DFT results

| Compound | Symmetry | System | Functional | Remark | Result |
|---|---|---|---|---|---|
| LiBa3Ir2O9 | P63/mmc | - | LDA | - | TDDFT reflectance at 58.4 nm 20.1 %; TDDFT reflectance at 30.4 nm 1.49 %; TDDFT absorption depth at 58.4 nm 4.3 nm; TDDFT absorption depth at 30.4 nm 20.4 nm |
| trigonal Al₄Ti₈CN₃ | P-3m1 | - | r2SCAN | - | ρ 4.27 g/cm3; decomposition energy (negative if stable) 3 meV atom⁻¹; atomisation energy per atom 5.78 eV per atom; DOS at E_F 0.45 per eV per atom |
| orthorhombic InZnGeAs₃ | C222 | - | r2SCAN | - | shear modulus μ 37 GPa; E 92 GPa |
| spinel Rh₂MgO₄ | Fd-3m | - | HSE06 | - | theoretical E_gap 3.10 eV |
| tetragonal In₄ScLa₃ | P4/mmm | - | r2SCAN | - | formation energy from the elements -0.60 eV per atom |
| tetragonal In₂AgAsTe₂ | I-4m2 | temperature: 300, mass of: As, mass: 124.1 | Boltzmann equation in r²SCAN+rVV10, with As's mass set to 124.1 | - | wave-like tunneling fraction of the lattice thermal conductivity at 300 K from the Boltzmann transport equation in r2SCAN with the mass of one element altered 4.47 %; four-phonon contribution to the total scattering rate of heat-carrying phonons at 300 K with one element's mass modified (BTE, r2SCAN) 30.6 %; phonon mean free path at 50% cumulative lattice thermal conductivity at 300 K (BTE, r2SCAN, one element's mass changed) 20.0 nm; r2SCAN phonon thermal conductivity in the a direction at 300 K from Boltzmann transport theory with one element's mass artificially altered 2.40 W/(m K); b-axis lattice thermal conductivity at 300 K (BTE, r2SCAN) with the atomic mass of one element changed 2.40 W/(m K); lattice thermal conductivity along the c axis at 300 K (BTE, r2SCAN, one element's mass modified) 1.37 W/(m K) |
| double perovskite NbAlCa₂O₆ | - | - | r²SCAN with the gap of HSE06, with independent particles | - | largest principal refractive index in the long-wavelength limit 2.03; Wemple–DiDomenico oscillator energy 9.1 eV |
| tetragonal ZnCuAgSiSe₄ | I-4 | - | r2SCAN | - | formation energy from the elements -0.45 eV per atom |
| rhombohedral Sb₃Se₂(01-12) surface | R-3m | - | r²SCAN+rVV10 | - | specific surface energy 0.23 J/m² |
| monoclinic MgCu₂SiTeSe₃ | Cm | - | r2SCAN | - | average volume per atom 23.2 Å^3/atom |
| rhombohedral TiZrN₂(10-14) surface | R-3m | - | r2SCAN | - | vacuum work function 2.36 eV |
| monoclinic Ag₅Mg₂Li₅(30-1) surface | C2/m | - | r2SCAN | - | specific surface energy 0.73 J/m² |
| tetragonal Sn₄BiTe₃ | I4/mmm | - | Meep, on r²SCAN+rVV10 | - | contrast for dense lines and spaces on the mask 94.7 %; best focus (BF) difference between two pitches on the photomask 7.9 nm |
| rhombohedral Cu₁₅Pr₂Li₂ | R-3m | - | r2SCAN | 4f moments left out | net spin moment 0.00 μ_B/atom |
| cubic PtSrO₃ | Pm-3m | - | r2SCAN | - | second-highest principal plasma energy divided by the highest 1; solar absorptance of a flat surface 54 %; daylight transmittance at a film thickness of 200 nm 1 %; −ε_1/ε_2 at 555 nm 0.31; reflectance at 555 nm 30 %; reflectivity difference ΔR between polarisations at λ = 555 nm 0 points |
| hexagonal Dy | P6₃/mmc | - | Meep, on r²SCAN | - | WGP extinction ratio at 365 nm 24.8 dB; WGP transmittance at 365 nm 67 % |
| tetragonal AlIn₂P₃ | I-4m2 | - | an optimally tuned hybrid (PBE-based) | - | tuned short-range Hartree–Fock exchange fraction 24.4 %; spatial spread of the Wannier orbital on which the hybrid functional is tuned 3.40 Å² |
| orthorhombic Cd₂PbO₄ | Imma | temperature: 300, grain: 20, mass of: O, mass: 27.7 | Boltzmann equation in the hybrid HSE06, with O's mass set to 27.7 | - | average lattice thermal conductivity at 300 K from the Boltzmann transport equation (HSE06, mass of one element changed) 7.85 W/(m K); largest principal value of the HSE06 BTE lattice thermal conductivity tensor at 300 K after mass substitution on one element 8.75 W/(m K); smallest principal value of the HSE06 BTE lattice thermal conductivity tensor at 300 K with the mass of one element artificially altered 7.18 W/(m K); ratio of maximum to minimum directional lattice thermal conductivity at 300 K from the Boltzmann transport equation with HSE06 and a modified atomic mass for one element 1.22; average κ_L without isotope scattering at 300 K (HSE06 BTE, one element's mass modified) 7.89 W/(m K); phonon ⟨Γ/ω⟩ at 300 K (HSE06, BTE, modified mass for one element) 2.30 % |
| tetragonal Ir₄HfMg₃(113) surface | P4/mmm | - | r2SCAN | - | specific surface energy 2.24 J/m² |
| orthorhombic AuPd₂Ti₂ | Cmcm | - | PBEsol | - | compression modulus 173 GPa |
| monoclinic MnAs₂S₄ | C2/m | - | Boltzmann equation in r²SCAN+rVV10 | - | fraction of the phonon thermal conductivity carried by interband tunneling at 300 K (r2SCAN BTE) 13.00 %; mean relative phonon linewidth at 300 K (BTE, r2SCAN) 5.00 % |
| monoclinic RbSb₅S₈ | Cm | - | an optimally tuned hybrid with spin-orbit coupling | - | theoretical E_gap 1.47 eV |
| orthorhombic SnAuBa(110) surface | Imm2 | - | r²SCAN+rVV10 | - | vacuum work function 2.61 eV |
| L10 PdFe | - | - | r²SCAN+DMFT at 600 K with a fixed double counting | - | S²σ (paramagnetic, DMFT, T = 600 K) 1.0 μW/(cm K²) |
| BaMg3Ag2 | Cmcm | - | r2SCAN | - | theoretical E_gap 0.00 eV |
| GdMnGe2O7 | Cmme | - | r²SCAN+U | without scattering by spins | a-axis lattice thermal conductivity κ_lat at 300 K (r2SCAN+U, phonon BTE) 6.34 W/(m K); lattice contribution to the thermal conductivity along b at 300 K (Peierls–Boltzmann equation, r2SCAN with a Hubbard U correction) 6.42 W/(m K); r²SCAN+U Boltzmann transport lattice thermal conductivity κ_lat along [001] at 300 K 8.66 W/(m K); largest principal value of the r2SCAN+U BTE lattice thermal conductivity tensor at 300 K 8.66 W/(m K); κ_l,avg (300 K, isotopically pure, BTE, r²SCAN+U) 7.21 W/(m K) |
| cubic Ni₆Sc₁₂Si | Im-3 | - | r2SCAN | - | ρ 4.29 g/cm3; decomposition energy (negative if stable) 35 meV atom⁻¹; atomisation energy per atom 4.65 eV per atom; DOS at E_F 1.17 per eV per atom |
| rhombohedral Co₈FeZr₃ | R3m | - | r2SCAN | - | net spin moment 1.06 μ_B/atom |
| Cd2Si2As3P | C2 | - | r2SCAN | without LO-TO splitting | highest optical phonon frequency at Γ 452 1/cm |
| YZrPt6 | Fm-3m | - | r2SCAN | - | formation energy from the elements -1.10 eV per atom |
| tetragonal Ni₄LaP₃ | P4/mmm | - | r2SCAN | - | electron-phonon resistivity at 300 K 41.3 micro-ohm cm |
| hexagonal AlInO₃ | P6₃/mmc | - | strained cells' stresses (r²SCAN) | - | AMSET input longitudinal modulus 339 GPa |